DFT results

Crystal & Symmetry & Case & Functional & Remark & Surface energy per unit area [J m-2] \\
\hline
Ta$_2$V$_3$Si$_3$ (011) surface & Ibam, no. 72 & - & DFT-r2SCAN & - & 2.39 \\
rubidium gadolinium bis(molybdate) & Pbcn, no. 60 & (031) face & DFT-r2SCAN & - & 0.43 \\
Mg$_3$TiO$_4$ (210) surface & Pm$\bar{3}$m, no. 221 & - & DFT-r2SCAN & - & 1.34 \\
Mn4C & Pm-3m & (210) surface & DFT-r2SCAN & - & 2.13 \\
Tl3ScSe3 & P21/m & (001) surface & DFT-r2SCAN & - & 0.09 \\
La3Cu2 & R-3 & (11-20) surface & DFT-r2SCAN & - & 0.86 \\
Hg2Cd2ZnSe5 & I-4m2 & (100) surface & DFT-r2SCAN & - & 0.29 \\
La$_6$Ir$_3$Zn (30$\bar{1}$) surface & P2$_1$/m, no. 11 & - & DFT-r2SCAN & - & 0.65 \\
LiTl$_2$CuSe$_4$ (001) surface & I$\bar{4}$, no. 82 & - & DFT-r2SCAN & - & 0.41 \\
Na$_2$BaMnV$_2$O$_8$ (0001) surface & P$\bar{3}$, no. 147 & - & r²SCAN+U & - & 0.70 \\
Mn3Co4Ge & Im-3m & (211) surface & DFT-r2SCAN & - & 2.46 \\
Hf$_4$NiIr (110) surface & I422, no. 97 & - & DFT-r2SCAN & - & 2.09 \\
ZrMoMn (112) surface & Imma, no. 74 & - & DFT-r2SCAN & - & 2.35 \\
Nd2CuSn6 & Cmmm & (041) surface & DFT-r2SCAN & - & 0.83 \\
Ca$_4$MgFe$_8$O$_{17}$ (01$\bar{1}$) surface & P1, no. 1 & - & r²SCAN+U+rVV10 & may be polar & 1.34 \\
Ag16MnGe7O24 & P1 & (110) surface & DFT-r2SCAN & - & 0.74 \\
BaSe$_2$S (102) surface & P$\bar{4}$2$_1$m, no. 113 & - & DFT-r2SCAN & - & 0.36 \\
YNi2Si2 & I4/mmm & (105) surface, no spin & DFT-r2SCAN & - & 1.77 \\
Mg$_4$GeN$_4$ (111) surface & P$\bar{1}$, no. 2 & - & DFT-r2SCAN & - & 1.44 \\
Zr3Ti2Si3 & P63/mcm & (10-11) surface & DFT-r2SCAN & - & 2.18 \\
Zn2TiO4 & P4322 & (001) surface & r²SCAN+rVV10 & may be polar & 1.84 \\
ScPtGe (201) surface & Pnma, no. 62 & - & DFT-r2SCAN & - & 1.47 \\
Sr$_{17}$Cu$_{18}$AuP$_{18}$ (201) surface & C2, no. 5 & - & DFT-r2SCAN & - & 0.97 \\
Ta7Ru6B8 & P6/m & (20-21) surface & r²SCAN+rVV10 & - & 3.51 \\